DFT results

* isolated slab with 6 metal-atom layers built from bulk P21/c HfO₂ in the (001) orientation, 1 NH₃ adsorbed on each surface per 26 Å² cell: LDA on r2SCAN+rVV10 geometries (remark: not checked against measurements; sensitive to the arrangement of H) size of the vacuum-level shift from one face to the other 0.15 eV